| formula | space group | theory | elastic stiffness coefficient c44 [GPa] | isotropic Poisson ratio (VRH) | polycrystalline longitudinal sound velocity [km/s] | transverse wave speed cT in a polycrystalline solid [km/s] | Debye temperature from elastic constants [K] |
|---|---|---|---|---|---|---|---|
| VHf4C2N3 | I4mm, No. 107 | SevenNet-l3i5 (machine-learned potential) | 75.73 | 0.303 | 5.598 | 2.977 | 435.8 |